{"formula": "Ti4GeC2P", "sg": "P-6m2, #187", "xc": "DFT-r2SCAN", "atomic volume [Å3/atom]": 13.0}
{"formula": "Cd3Zn2Se3STe", "sg": "Cm, #8", "case": "-1% uniaxial strain along [010]", "xc": "rev-vdW-DF2", "atomic volume [Å3/atom]": 27.3}
{"formula": "aluminum gallium antimonide (AlGa3Sb4)", "sg": "P-43m, #215", "xc": "PET-OMat-S (machine-learned potential)", "atomic volume [Å3/atom]": 30.1}
{"formula": "trirutile MgBi2O6", "case": "-1% biaxial strain in the (001) plane", "xc": "PET-OMat-S (machine-learned potential)", "atomic volume [Å3/atom]": 13.3}
{"formula": "NaPtPS2O2", "sg": "Ima2, #46", "xc": "WC", "atomic volume [Å3/atom]": 21.0}
{"formula": "hafnium zirconium tin sulfide (HfZrSnS6)", "sg": "R3, #146", "case": "at 2 GPa", "xc": "HSE06+D3(BJ)", "atomic volume [Å3/atom]": 20.7}
{"formula": "K2MoOBr5", "sg": "I4mm, #107", "xc": "mBEEF", "atomic volume [Å3/atom]": 31.4}
{"formula": "intermetallic HfCuSn", "sg": "P63mc, #186", "case": "+2% uniaxial strain along [1-100]", "xc": "MACE-MPA-0 (machine-learned potential)", "atomic volume [Å3/atom]": 18.8}
{"formula": "GaInAsSb", "sg": "P3m1, #156", "xc": "BEEF-vdW", "atomic volume [Å3/atom]": 30.5}
{"formula": "tantalum tungsten boride (TaW2B6)", "sg": "R-3m, #166", "case": "-1% uniaxial strain along [11-20]", "xc": "DFT-PBEsol", "atomic volume [Å3/atom]": 8.8}
{"formula": "Ga4InSb5", "sg": "Imm2", "xc": "r2SCAN-L", "atomic volume [Å3/atom]": 30.2}
{"formula": "intermetallic MgNb2Ni3", "sg": "P4/mmm, #123", "xc": "r2SCAN+rVV10", "atomic volume [Å3/atom]": 13.8}
{"formula": "cesium sodium hydride (CsNaH2)", "sg": "R3m, #160", "xc": "DFT-PBEsol", "atomic volume [Å3/atom]": 21.1}
{"formula": "intermetallic MgPt6Sn", "sg": "P4/mmm, #123", "xc": "DFT (LDA)", "atomic volume [Å3/atom]": 15.3}
{"formula": "platinum nitride (PtN2)", "sg": "Pa-3, #205", "case": "+2.4% biaxial strain in the (001) plane", "xc": "DFT-PBEsol", "atomic volume [Å3/atom]": 9.6}
{"formula": "intermetallic SrYZn", "sg": "I4/mmm, #139", "xc": "DFT-PBEsol", "atomic volume [Å3/atom]": 30.7}
{"formula": "HfSnTe3S", "sg": "P-1", "xc": "rVV10", "remark": "doubtful: it relaxed to a cell whose proportions differ from the given one's by over 8%", "atomic volume [Å3/atom]": 31.4}
{"formula": "intermetallic TiRh4Pt", "sg": "F-43m, #216", "xc": "DFT-r2SCAN", "atomic volume [Å3/atom]": 15.0}
{"formula": "magnesium lead tin telluride (MgPb3Sn2Te6)", "sg": "C2/m, #12", "xc": "PET-OMAD-S (machine-learned potential)", "atomic volume [Å3/atom]": 31.3}
{"formula": "yttrium thallium zirconium telluride (Y3Tl3ZrTe8)", "sg": "R-3m, #166", "xc": "rMS-RPBEl", "atomic volume [Å3/atom]": 36.8}
{"formula": "intermetallic MgAuCu2", "sg": "I4/mmm, #139", "xc": "HISS+SOC", "atomic volume [Å3/atom]": 14.7}
{"formula": "intermetallic TiRuAl2", "sg": "P-6m2, #187", "xc": "DFT-r2SCAN", "atomic volume [Å3/atom]": 15.2}
{"formula": "IrN2", "sg": "P21/c", "case": "-1.5% uniaxial strain along [100]", "xc": "DFT-r2SCAN", "atomic volume [Å3/atom]": 9.1}
{"formula": "In2Al2N3As", "sg": "Pm, #6", "case": "-3% biaxial strain in the (001) plane", "xc": "DFT-PBEsol", "atomic volume [Å3/atom]": 14.7}